Calculated properties

[r²SCAN] Ir diffusion along the Σ5 (310)[001] symmetric tilt grain boundary in fcc Rh (remark: this method missed its lab check): Em of the Ir interstitial/interstitialcy along [001] = 0.42 eV